Simulation summary

wurtzite gallium nitride, Mn-O pair (Mn_Ga–O_N), ground-state structure at each charge state q | DFT-HSE06 (remark: the pair may not be bound; not checked against measurements) | ΔV_rel (q = +2, E_F = E_V) 1.7 Å³ | relaxation volume at charge +2, Fermi level at the bottom of the conduction band 13.9 Å³ | sensitivity of the defect formation energy to biaxial tensile strain in the (001) plane, charge state +2, electron chemical potential at the VBM -118 meV/% | lowest slope of formation energy vs. tensile strain among defect orientations, uniaxial stress along [100], charge +2, Fermi level at the valence band maximum -58 meV/% | max. dE_f/dε over orientations (uniaxial stress ∥ [100], tensile ε > 0, q = +2, E_F = E_VBM) -3 meV/%
Os in P63/mmc, C migration by the interstitial mechanism, in the slowest direction, within the (001) plane | r2SCAN + harmonic transition-state theory (remark: this method missed its lab check on diffusivities) | log10 diffusivity (m²/s, T = 100 °C) -28.4 | log10 diffusivity (m²/s, T = 400 °C) -18.4 | log10 diffusivity (m²/s, T = 800 °C) -13.8 | activation energy for diffusion from the Arrhenius slope at 400 °C 1.65 eV | log₁₀[D₀/(m² s⁻¹)] at 400 °C -6.1
Gd-doped polar orthorhombic Hf0.5Zr0.5O2 (Pca2₁) with Gd on 12.5% of cation sites and charge-compensating vacancies on 3.12% of O sites, in-plane lattice fixed to the polar phase's (001) plane at +2% biaxial strain, most stable orientation of this phase, one Hf14Zr14Gd4O62 special quasirandom structure | HSE06 on r2SCAN+rVV10 geometries (remark: not checked against measurements; 4f levels left out) | theoretical electronic band gap (counting any defect levels) 5.28 eV
pristine Cu2O(111), C atom (in C8H21N2Si; bonded to 2 H, N and C; one of 4 alike) of reacted SiH2(NEt2)2 (split into C8H21N2Si (on Cu and O) and H (on Cu)), 0.81 nm⁻² coverage | r2SCAN ΔSCF on r2SCAN+rVV10 geometries (remark: not checked against measurements; another termination may be more stable; the surface is metastable, as it has a lower form; includes a rearrangement of the slab; other products may be lower) | C 1s binding energy shift relative to the C bonded to 2 H, N and C in SiH2(NEt2)2 vapor 0.50 eV | initial-state part of the C 1s shift (relative to C bonded to 2 H, N and C in gaseous SiH2(NEt2)2) 1.63 eV | final-state (screening) part of the C 1s shift (relative to C bonded to 2 H, N and C in gaseous SiH2(NEt2)2) -1.13 eV
aluminum antimonide (AlSb) in F-43m, cubic, oxygen on the antimony sublattice at the Al-core 30° Shockley partial dislocation, Burgers vector 1/6⟨112⟩, line along ⟨110⟩, glide plane (111), core structure: glide set, with its core atoms paired along the line, one defect per 17.5 Å of line | dielectric-dependent r2SCAN hybrid on r2SCAN geometries (remark: the same calculation in r2SCAN missed its lab check in Si; includes the potential of a charged line, which depends on the cell) | segregation energy from the bulk (charge state -1) to the dislocation core (charge state +1), Fermi level at mid-gap, sign chosen so that positive means attraction 0.96 eV
the reactant complex of the gas-phase abstraction Nb((CH3)3CN)(N(CH3)2)3 + CH3 → Nb((CH3)3CN)(CH3NCH2)(N(CH3)2)2 + CH4, doublet | ωB97M-V//ωB97X-D3(BJ) (remark: not checked against measurements) | enthalpy minus the summed enthalpies of the isolated reactants, all at 298 K -8.8 kJ/mol
amorphous multicomponent oxide with In, Ga and Zn cations in a mole ratio of 2:1:2, hydroxyl's O at interstitial H (charge -1; with two electrons trapped on metals) | LAK on r2SCAN geometries (remark: such values missed their lab check; a learned potential made the glass; most sites may ionize in a larger cell; some sites aren't minima in HSE06; most sites include a lasting rearrangement of the glass; most sites are probably less stable than at charge +1) | ¹⁷O NMR quadrupolar coupling magnitude abs(C_Q), averaged over the 7 sites with 2 O–In and 1 O–Zn bonds each 5.23 MHz | ¹⁷O NMR quadrupolar coupling magnitude abs(C_Q), averaged over the 6 sites with 1 O–In and 2 O–Zn bonds each 6.15 MHz
substrate-free single-layer h-BN, one impact of a neutral 25 eV Ne atom, incident along the normal, on a line that passes 0.71 Å from B at the top and 0.73 Å from N at the top, slab at 0 K, at the moment of the greatest force on the projectile | RPBE on r2SCAN geometries (remark: not checked against measurements; one trajectory, not a mean) | potential energy relative to the slab at rest and the projectile at infinity 13.09 eV
divanadium nitride (V2N) in P-31m, trigonal, Fe diffusing by the vacancy mechanism, at a V lattice site with a paired V vacancy, rich limits bounded by the pure elements or by spontaneously forming vacancies, no competing compounds included | optB86b-vdW on r2SCAN geometries (remark: the same calculation in r2SCAN missed its lab check; diffusion in real samples may be far faster) | diffusion activation energy at the equilibrium vacancy concentration under V-rich conditions 4.93 eV | diffusion activation energy at the equilibrium vacancy concentration under N-rich conditions 3.29 eV
indium gallium oxide (amorphous, 1 In per 2 Ga), O atom (bonded to 3 In and 1 Ga; 3.63 Å from the defect) at interstitial H (charge -1; as a hydroxyl; nearest metals Ga at 2.4 Å, Ga at 2.6 Å, In at 2.6 Å, Ga at 2.7 Å and In at 3.0 Å) | DFT-r2SCAN (remark: such values missed their lab check; a learned potential made the glass; metals trap two of the electrons, and in HSE06 such forms are almost never as stable as charge +1) | oxygen-17 quadrupolar coupling C_Q -2.60 MHz | asymmetry parameter η of the electric field gradient tensor 0.50
the reaction SiH2Cl2* → SiH2Cl* + Cl* on Si-terminated Mo3Si(110) precovered with 8.9 Si per nm², 1.35 nm² cell | rev-vdW-DF2 (remark: this method missed its lab check on clean surfaces' barriers; it binds differently on the clean surface) | coverage-induced shift of the transition-state energy from its clean-surface value, both relative to the gas phase 1.43 eV
wurtzite BeO in P63mc, vacancy of O next to interstitial H, charge +1, C3v symmetry | HSE06 at r2SCAN's lattice (remark: the H fills the vacancy) | interatomic distance d_H–Be from the defect H, averaged over 3 adjacent Be atoms 1.782 Å
sublimation Al2(C5H10N)2(Me)4(s) → Al2(C5H10N)2(Me)4(g) (C5H10N has SMILES [NH-]C1CCCC1), molecular solid, SG P41212, 4 f.u./primitive cell | rev-vdW-DF2 (remark: this method missed its lab check on differences between like compounds; this functional's sublimation energies depend on the pseudopotentials) | static-lattice sublimation energy 126.6 kJ/mol | molar enthalpy of sublimation at T = 298 K 123.5 kJ/mol | intermolecular cohesive energy (molecules fixed in their crystal conformation) 130.3 kJ/mol | molecular relaxation energy (gas-phase minimum minus isolated molecule at its crystal geometry) -3.7 kJ/mol
tantalum diboride (TaB2) in P6/mmm, hexagonal, Ca diffusing by the vacancy mechanism, replacing tantalum, with a tantalum-site vacancy as its partner | DFT-r2SCAN | Q_Bader(Ca), lowest-energy state 1.13 e | m_Ca, lowest-energy state 0 Bohr magnetons | ground-state relaxation volume -0.1 Å³ | shortest Ca-B distance in the lowest-energy state 2.46 Å | shortest Ca-Ta distance in the lowest-energy state 3.10 Å
TiTaN2 in I41/amd, interstitial F, most stable site, F taken from HF with release of H2 | RPBE on rescaled r2SCAN geometries (remark: not checked against measurements; the real crystal is probably full of vacancies, unlike this ideal one) | solution energy E_sol excluding zero-point energy 4.55 eV | energy of solution corrected for zero-point vibrations using r2SCAN frequencies 4.52 eV
ordered Hf0.5Zr0.5O2 in Pc, monoclinic, Ta-H pair (Ta_Hf–H_i), total magnetization (μB): 1 for q = +1, 0 for q = 0, metastable minimum for q = +1 | DFT-r2SCAN (remark: one charge is never the lowest (negative U); one vibration describes it poorly; from an extrapolated curve; such values missed their lab check) | S_HR in charge state 0, from the geometry of charge state +1 47